Calculated properties

r2SCAN gives Na2BaSi4 in Ima2 a Ba 5p PDOS per atom integrated over occupied states of 6.0, a centroid of the occupied Ba 5p PDOS (E_VBM = 0) of -13.40 eV, a Si 3p PDOS per atom integrated over occupied states of 3.1 and a centroid of the occupied Si 3p PDOS (E_VBM = 0) of -2.19 eV. r2SCAN predicts that AgMgUS4 in Imma has an Ag 4d PDOS per atom integrated over occupied states of 9.8, a centroid of the occupied Ag 4d PDOS (E_VBM = 0) of -2.82 eV, a U 6d PDOS per atom integrated over occupied states of 2.6, a U 5f PDOS per atom integrated over occupied states of 2.8, a centroid of the occupied U 5f PDOS (E_VBM = 0) of -0.88 eV and a S 3p PDOS per atom integrated over occupied states of 4.7. r2SCAN predicts that Ti4SnC2Bi in P-6m2 has a C 2p PDOS per atom integrated over occupied states of 3.4, a carbon 2p band centre (filled states only, Fermi level at zero) of -3.73 eV, a Bi 6s PDOS per atom integrated over occupied states of 1.8, a bismuth 6s band centre (filled states only, Fermi level at zero) of -11.95 eV and a Bi 6p PDOS per atom integrated over occupied states of 3.5. r2SCAN gives HoNiSn2 in Pnma a Sn 5p PDOS per atom integrated over occupied states of 2.8 and a tin 5p band centre (filled states only, Fermi level at zero) of -2.97 eV. r2SCAN gives Na2BeO2 in P21/c an O 2p PDOS per atom integrated over occupied states of 5.2 and a centroid of the occupied O 2p PDOS (E_VBM = 0) of -1.49 eV. r2SCAN gives Zr2Co3Ru in P63/mmc a Zr 4d PDOS per atom integrated over occupied states of 3.1, a zirconium 4d band centre (filled states only, Fermi level at zero) of -2.62 eV, a Co 3d PDOS per atom integrated over occupied states of 7.8, a cobalt 3d band centre (filled states only, Fermi level at zero) of -2.58 eV, a Ru 4d PDOS per atom integrated over occupied states of 7.4 and a ruthenium 4d band centre (filled states only, Fermi level at zero) of -2.76 eV. r2SCAN gives Sc2FeZn6 in C2/m a Sc 3d PDOS per atom integrated over occupied states of 2.2, a scandium 3d band centre (filled states only, Fermi level at zero) of -1.62 eV, a Fe 3d PDOS per atom integrated over occupied states of 6.9, an iron 3d band centre (filled states only, Fermi level at zero) of -2.52 eV, a Zn 3d PDOS per atom integrated over occupied states of 10 and a zinc 3d band centre (filled states only, Fermi level at zero) of -7.54 eV. r2SCAN+rVV10 gives C6H6BNO4 in P21/c an O 2p PDOS per atom integrated over occupied states of 4.7, a centroid of the occupied O 2p PDOS (E_VBM = 0) of -3.47 eV, a N 2p PDOS per atom integrated over occupied states of 2.0 and a centroid of the occupied N 2p PDOS (E_VBM = 0) of -7.63 eV. r2SCAN+U predicts that Bi2FeSbO8 in Cmmm has a Bi 6s PDOS per atom integrated over occupied states of 1.4, a bismuth 6s band centre (filled states only, Fermi level at zero) of -9.14 eV, a Bi 6p PDOS per atom integrated over occupied states of 1.1, a bismuth 6p band centre (filled states only, Fermi level at zero) of -5.37 eV, a Fe 3d PDOS per atom integrated over occupied states of 5.6 and an iron 3d band centre (filled states only, Fermi level at zero) of -6.98 eV. r2SCAN predicts that Na3Pt10Si5 in R32 has a Pt 5d PDOS per atom integrated over occupied states of 9.1, a platinum 5d band centre (filled states only, Fermi level at zero) of -3.50 eV, a Si 3p PDOS per atom integrated over occupied states of 2.9 and a silicon 3p band centre (filled states only, Fermi level at zero) of -4.63 eV. r2SCAN gives ScNiGaN in P4/nmm a Ga 4p PDOS per atom integrated over occupied states of 2.0, a gallium 4p band centre (filled states only, Fermi level at zero) of -3.79 eV, a N 2p PDOS per atom integrated over occupied states of 4.2 and a nitrogen 2p band centre (filled states only, Fermi level at zero) of -4.61 eV. r2SCAN gives Ta3RuB7 in Cmcm a Ta 5d PDOS per atom integrated over occupied states of 3.9, a tantalum 5d band centre (filled states only, Fermi level at zero) of -4.53 eV, a Ru 4d PDOS per atom integrated over occupied states of 7.0, a ruthenium 4d band centre (filled states only, Fermi level at zero) of -4.39 eV, a B 2p PDOS per atom integrated over occupied states of 2.5 and a boron 2p band centre (filled states only, Fermi level at zero) of -6.47 eV. r2SCAN gives LuPt in Pnma a Lu 5d PDOS per atom integrated over occupied states of 2.0, a lutetium 5d band centre (filled states only, Fermi level at zero) of -3.04 eV, a Lu 4f PDOS per atom integrated over occupied states of 14, a lutetium 4f band centre (filled states only, Fermi level at zero) of -4.88 eV, a Pt 5d PDOS per atom integrated over occupied states of 9.0 and a platinum 5d band centre (filled states only, Fermi level at zero) of -3.56 eV. r2SCAN+rVV10 predicts that Sn4GeTe4Se in R3m has a Sn 5s PDOS per atom integrated over occupied states of 1.9, a centroid of the occupied Sn 5s PDOS (E_VBM = 0) of -6.53 eV, a Sn 5p PDOS per atom integrated over occupied states of 2.0, a Ge 4s PDOS per atom integrated over occupied states of 1.9, a centroid of the occupied Ge 4s PDOS (E_VBM = 0) of -7.69 eV and a Ge 4p PDOS per atom integrated over occupied states of 2.1. r2SCAN gives Ba2LuOsO6 in Fm-3m an Os 5d PDOS per atom integrated over occupied states of 5.2, a centroid of the occupied Os 5d PDOS (E_VBM = 0) of -4.52 eV, an O 2p PDOS per atom integrated over occupied states of 5.0 and a centroid of the occupied O 2p PDOS (E_VBM = 0) of -3.55 eV. r2SCAN gives Ba3Mg in Cmcm a Ba 5p PDOS per atom integrated over occupied states of 6.0 and a barium 5p band centre (filled states only, Fermi level at zero) of -14.62 eV. r2SCAN predicts that TaFeCoPt in Pmmm has a Pt 5d PDOS per atom integrated over occupied states of 8.9 and a platinum 5d band centre (filled states only, Fermi level at zero) of -4.81 eV. r2SCAN+rVV10 predicts that C11H9F2NO3 in P21 has a N 2p PDOS per atom integrated over occupied states of 3.4, a centroid of the occupied N 2p PDOS (E_VBM = 0) of -4.89 eV, a F 2p PDOS per atom integrated over occupied states of 5.3 and a centroid of the occupied F 2p PDOS (E_VBM = 0) of -5.45 eV. r2SCAN+rVV10 gives InGa4S7 in Pmn21 a S 3p PDOS per atom integrated over occupied states of 4.6 and a centroid of the occupied S 3p PDOS (E_VBM = 0) of -2.77 eV. r2SCAN gives Y3Sc3ReTe2 in P-62m a Te 5s PDOS per atom integrated over occupied states of 1.6, a tellurium 5s band centre (filled states only, Fermi level at zero) of -12.93 eV, a Te 5p PDOS per atom integrated over occupied states of 4.5 and a tellurium 5p band centre (filled states only, Fermi level at zero) of -4.74 eV. r2SCAN+U predicts that Rb3La3PuO8 in R-3m has a Pu 6d PDOS per atom integrated over occupied states of 1.4, a centroid of the occupied Pu 6d PDOS (E_VBM = 0) of -2.93 eV, a Pu 5f PDOS per atom integrated over occupied states of 4.8, a centroid of the occupied Pu 5f PDOS (E_VBM = 0) of -1.22 eV, an O 2p PDOS per atom integrated over occupied states of 4.9 and a centroid of the occupied O 2p PDOS (E_VBM = 0) of -2.21 eV. r2SCAN gives SrY2CrN4 in Cmcm an Y 4d PDOS per atom integrated over occupied states of 1.5, an yttrium 4d band centre (filled states only, Fermi level at zero) of -3.13 eV, a Cr 3d PDOS per atom integrated over occupied states of 4.3, a chromium 3d band centre (filled states only, Fermi level at zero) of -3.55 eV, a N 2p PDOS per atom integrated over occupied states of 4.2 and a nitrogen 2p band centre (filled states only, Fermi level at zero) of -3.33 eV. r2SCAN gives Ba2MnPt3Sn4 in P-4m2 a Sn 5s PDOS per atom integrated over occupied states of 1.6, a tin 5s band centre (filled states only, Fermi level at zero) of -7.46 eV, a Sn 5p PDOS per atom integrated over occupied states of 3.1 and a tin 5p band centre (filled states only, Fermi level at zero) of -2.79 eV. r2SCAN predicts that Zr3CoGa5 in P-62m has a Zr 4d PDOS per atom integrated over occupied states of 3.1, a zirconium 4d band centre (filled states only, Fermi level at zero) of -2.53 eV, a Co 3d PDOS per atom integrated over occupied states of 7.9, a cobalt 3d band centre (filled states only, Fermi level at zero) of -2.10 eV, a Ga 4s PDOS per atom integrated over occupied states of 1.0 and a gallium 4s band centre (filled states only, Fermi level at zero) of -7.58 eV. r2SCAN gives MnRh4Ir in Cmmm a Mn 3d PDOS per atom integrated over occupied states of 5.5, a manganese 3d band centre (filled states only, Fermi level at zero) of -3.06 eV, a Rh 4d PDOS per atom integrated over occupied states of 8.2, a rhodium 4d band centre (filled states only, Fermi level at zero) of -3.08 eV, an Ir 5d PDOS per atom integrated over occupied states of 7.9 and an iridium 5d band centre (filled states only, Fermi level at zero) of -3.47 eV. r2SCAN+rVV10 gives K2PaTe3 in C2/m a K 3p PDOS per atom integrated over occupied states of 6.0, a centroid of the occupied K 3p PDOS (E_VBM = 0) of -14.30 eV, a Pa 6d PDOS per atom integrated over occupied states of 2.5, a Pa 5f PDOS per atom integrated over occupied states of 1.8, a centroid of the occupied Pa 5f PDOS (E_VBM = 0) of -0.66 eV and a Te 5s PDOS per atom integrated over occupied states of 1.7. r2SCAN gives Sr3Pt2Ge4 in C2/m a Pt 5d PDOS per atom integrated over occupied states of 9.2, a platinum 5d band centre (filled states only, Fermi level at zero) of -3.39 eV, a Ge 4s PDOS per atom integrated over occupied states of 1.5, a germanium 4s band centre (filled states only, Fermi level at zero) of -8.66 eV, a Ge 4p PDOS per atom integrated over occupied states of 3.2 and a germanium 4p band centre (filled states only, Fermi level at zero) of -2.76 eV. r2SCAN gives PaCuP2 in I4/mmm a Pa 6d PDOS per atom integrated over occupied states of 3.1, a Pa 5f PDOS per atom integrated over occupied states of 1.9, a protactinium 5f band centre (filled states only, Fermi level at zero) of -1.68 eV, a Cu 3d PDOS per atom integrated over occupied states of 9.7, a copper 3d band centre (filled states only, Fermi level at zero) of -4.17 eV and a P 3p PDOS per atom integrated over occupied states of 3.4. r2SCAN predicts that SrRhIrSn2 in P4/nmm has a Sn 5p PDOS per atom integrated over occupied states of 2.8 and a tin 5p band centre (filled states only, Fermi level at zero) of -3.30 eV. r2SCAN predicts that HfAu3 in I4/mmm has a Hf 5d PDOS per atom integrated over occupied states of 3.1, a hafnium 5d band centre (filled states only, Fermi level at zero) of -3.26 eV, an Au 5d PDOS per atom integrated over occupied states of 9.6 and a gold 5d band centre (filled states only, Fermi level at zero) of -5.12 eV. r2SCAN predicts that HgFe(SCN)4 in I-4 has a Hg 5d PDOS per atom integrated over occupied states of 10, a centroid of the occupied Hg 5d PDOS (E_VBM = 0) of -7.41 eV, a Fe 3d PDOS per atom integrated over occupied states of 6.2, a centroid of the occupied Fe 3d PDOS (E_VBM = 0) of -3.32 eV, a C 2p PDOS per atom integrated over occupied states of 2.1 and a centroid of the occupied C 2p PDOS (E_VBM = 0) of -5.67 eV. r2SCAN+U predicts that KCuPO4·H2O in P21/c has a K 3p PDOS per atom integrated over occupied states of 6.0, a centroid of the occupied K 3p PDOS (E_VBM = 0) of -11.11 eV, a Cu 3d PDOS per atom integrated over occupied states of 9.2, a centroid of the occupied Cu 3d PDOS (E_VBM = 0) of -3.31 eV, a H 1s PDOS per atom integrated over occupied states of 0.4 and a centroid of the occupied H 1s PDOS (E_VBM = 0) of -6.50 eV.